Calculated properties

- HfZr3Au2 in P4mm, (110) surface, 9.2 Å film: DFT-r2SCAN work function 3.84 eV
- BeAg2SnSe4 in No. 121: DFT-r2SCAN a 5.556 Å, c-axis length 12.68 Å
- MnAu2Sn6 in No. 71: DFT-PBEsol ΔH_f -0.08 eV per atom
- Sb2SSeTe, Ge_Sb defect (site 4 of 6) in a sheet, 1 out of 18: DFT-PBEsol substitution energy 0.43 eV
- BaRh2Zn2 in No. 139, neutral Vac_Rh defect, 25-site supercell: DFT-r2SCAN density of states within about 0.4 eV of the Fermi energy 0.384 states/eV per atom
- Mg4Pd5Bi in P4/mmm, (101) surface, 9.5 Å film: DFT-PBEsol density of states within about 0.2 eV of the Fermi energy 0.455 states/eV per atom
- CoPt4 in No. 87: DFT-PBEsol computed energy band gap 0.00 eV
- Ba4Bi2O in No. 11, neutral Vac_Bi defect (8-fold site), 28-site supercell: PBEsol0 (remark: doubtful: the result may have an error that comes from the set-up or the analysis) maximum local spin moment 0.022 μB
- ZrIr2 in No. 141: r2SCAN+SOC density of states within about 0.4 eV of the Fermi energy 0.609 states/eV per atom
- Ta2RuFe3 in No. 194: MACE-MPA-0 (machine-learned potential) elastic tensor component C44 53.38 GPa, polycrystalline Poisson's ratio ν (Hill average) 0.354, polycrystalline P-wave velocity 4.806 km/s, transverse acoustic velocity v_T in polycrystalline form 2.286 km/s, Debye temperature from elastic wave velocities 319.3 K
- Sr5RhAg2 in No. 2, Au_Rh defect, 1 out of 4: vdW-DF3-opt2 density of states within about 0.4 eV of the Fermi energy 0.635 states/eV per atom
- NbW3Mo in Fmm2, (010) surface, 6.7 Å film: DFT-HSE06 work function 4.86 eV
- Hf2Ti2VSe10 in No. 12, 2D form, 1L nanosheet: rVV10 computed energy band gap 0.00 eV
- (001) VSi2O6 surface in No. 15, 5.0 Å thin film: DFT-HSE06 magnetic moment per atom 0.11 μB per atom
- (010) Sc2BiSbO8 surface in No. 65, 10.4 Å thin film: HISS computed energy band gap 2.87 eV
- (11-20) LiN3 surface in No. 166, 9.7 Å thin film: sX-LDA computed energy band gap 4.35 eV
- (100) NiTa2O6 surface in No. 136, 7.1 Å thin film: HSE12s maximum local spin moment 1.802 μB
- (100) MnP-type NiGe surface, 10.6 Å thin film: rev-vdW-DF2 density of states within about 0.2 eV of the Fermi energy 0.454 states/eV per atom
- Y3Rh2In in No. 123: DFT (LDA) density of states within about 0.2 eV of the Fermi energy 0.570 states/eV per atom
- (11-20) PdSnSe2 surface in No. 166, 5.9 Å thin film: r2SCAN+SOC density of states within about 0.2 eV of the Fermi energy 0.585 states/eV per atom
- (110) HfNb2Mo surface in No. 123, 4.6 Å thin film: r2SCAN+SOC E_surf 2.20 J/m²
- ordered Sr2Si0.25Ge0.75O4 in No. 1: DFT-r2SCAN alloy formation enthalpy from the P21/c parent compounds Sr2SiO4 and Sr2GeO4 2.912 meV/atom
- CaMnNiP2 in No. 119, neutral Vac_P defect, 25-site supercell: DFT-r2SCAN (remark: doubtful: it relaxed to a cell whose proportions differ from the given one's by over 8%) density of states within about 0.4 eV of the Fermi energy 0.487 states/eV per atom, near-E_F spin polarization 25.06 %, cell spin magnetic moment 17.77 μB, maximum local spin moment 3.745 μB
- Y2PtSi3 in No. 191, Zn_Si defect, 1 out of 12: DFT-PBEsol substitution energy 0.82 eV